Simulation summary

According to r2SCAN+rVV10, F2 on Si(110) terminated by one H atom per surface Si atom (coverage 0.80 per nm², reacted: split into 2 × F (on Si), 1 F-F bond opened) (remark: not checked against measurements) has a reactive adsorption energy relative to the gas-phase molecule (negative = exothermic) of -7.67 eV.